When Cu7Mn(111) surface (space group Fm-3m, #225) is calculated with DFT (r2SCAN), the surface formation energy is 1.49 J/m^2.
When Zn3PtLi(201) surface (space group P213, #198) is calculated with DFT (r2SCAN), the surface formation energy is 1.10 J/m^2.